At the DFT-HSE06 level, a (101) film of LaPdBi2 (about 8 Å thick (on the ordered crystal's own axes)) shows a computed band gap of 0.0 eV.